| compound | space group | method | average volume per atom [Å3/atom] |
|---|---|---|---|
| SnZn2SeS3 | Cm | SCAN+rVV10 | 23 |